- SI2O6 (C2/c): r2SCAN+rVV10 (remark: without LO-TO splitting) highest phonon wavenumber at q = 0 (without LO–TO splitting) 1087 cm⁻¹
- cubic Au3 Sb4 Tm3 (I-43d, no. 220): r2SCAN meta-GGA (remark: without LO-TO splitting) highest phonon wavenumber at q = 0 (without LO–TO splitting) 180 cm⁻¹